Calculated properties

PBE+D3(BJ) gives hexagonal ZrSSe (P-6m2) a crystallographic density D_x of 4.920 g/cc, a mean nearest-neighbor separation of 2.636 angstrom, a lattice parameter a of 3.594 angstrom and a mean distance between the zirconium site and the 6 closest atoms of 2.636 angstrom.